DFT results

With r²SCAN+rVV10 with HSE06 band edges, we obtain for the AlPO4(0001)/SiO2(101) (P41212) heterojunction a conduction offset (film less substrate) of -0.458 eV.

Calculations on the cubic C(111)/Ag5SbS4(010) heterojunction with r²SCAN+rVV10 with HSE06 band edges yield a conduction offset (film less substrate) of 2.44 eV.

Calculations on the Bi2MgO6(100)/rhombohedral Al2O3(01-12) heterojunction with r²SCAN+rVV10 with HSE06 band edges yield a conduction offset (film less substrate) of -6.10 eV.

With r²SCAN+rVV10 with HSE06 band edges, we obtain for the NaF(100)/GeAsSe(001) heterojunction a conduction offset (film less substrate) of 4.02 eV.

With r²SCAN+rVV10 with HSE06 band edges, we obtain for the SnO2(100)/SiC(100) (F-43m) heterojunction, fit 2 a conduction offset (film less substrate) of -1.15 eV.

Calculations on P63mc AlN(10-10) on P41212 SiO2(001) with r²SCAN+rVV10 with HSE06 band edges yield a conduction offset (film less substrate) of -0.405 eV.

With r²SCAN+rVV10 with HSE06 band edges, we obtain for the 4H SiC(11-20)/trigonal SiO2(10-10) heterojunction a conduction offset (film less substrate) of -1.92 eV.